- gas-phase dissociative electron attachment e⁻ + AlCpCl2 → AlCpCl + Cl⁻: ωB97M-V//ωB97X-D3(BJ) (remark: not checked against measurements) 0 K thermochemical limit for the reaction 1.33 eV